Computed values

## a free-standing (110) film of 4 cation layers cut from rutile (P42/mnm) TiO2, at -2% biaxial strain, bare
one-shot HSE06 on r2SCAN+rVV10 orbitals and geometries results
remark: this method missed its lab check; the k-mesh can miss a band edge
ionisation energy (from the bulk band edge, mean of both faces): 8.33 eV

## a free-standing (001) film of 2 cation layers cut from monoclinic (P21/c) Hf0.5Zr0.5O2, Hf and Zr in alternate planes, with 2 H2O taken up on each face per 27 Å² cell
HSE06 on r2SCAN+rVV10 geometries results
remark: not checked against measurements; sensitive to the arrangement of H; the k-mesh can miss a band edge
ionisation energy (face with the higher vacuum level): 7.31 eV
ionisation energy (face with the lower vacuum level): 7.05 eV
electron affinity (face with the higher vacuum level): 1.62 eV
electron affinity (face with the lower vacuum level): 1.36 eV
calculated band gap (counting any surface states): 5.69 eV

## substrate-free HfO$_2$ film 6 cation layers thick, cut parallel to the (100) plane of the antipolar Pbca crystal, orientation referred to a 10.0 Å × 5.2 Å × 5.0 Å cell, in-plane strain ε$_{xx}$ = ε$_{yy}$ = -1.5%, uncovered faces
r2SCAN+rVV10 results
remark: not checked against measurements; the k-mesh can miss a band edge
ionisation energy (face with the higher vacuum level): 7.57 eV
ionisation energy (face with the lower vacuum level): 7.23 eV
electron affinity (face with the higher vacuum level): 3.47 eV
electron affinity (face with the lower vacuum level): 3.13 eV
calculated band gap (counting any surface states): 4.10 eV

## isolated slab with 8 metal-atom layers built from bulk P42/nmc ZrO$_2$ in the (100) orientation, 3 adsorbed NH$_3$ per face per 37 Å² surface unit cell, indices based on a 3.6 × 3.6 × 5.2 Å unit cell
one-shot HSE06 on r2SCAN+rVV10 orbitals and geometries results
remark: this method missed its lab check; some molecules are loosely bound and turn easily; sensitive to the arrangement of H; the k-mesh can miss a band edge
ionisation energy (from the bulk band edge, mean of both faces): 6.29 eV